We ran rev-vdW-DF2 on RuF2/RuAl(110) with mixed Al/Ru termination and found that its shortest Ru_ads–Ru_surf distance is 2.38 Å, its minimum adsorbate–surface Ru–Al distance is 2.82 Å, its minimum adsorbate–surface F–Al distance is 1.86 Å and its intra-adsorbate Ru–F bond length is 2.04 Å.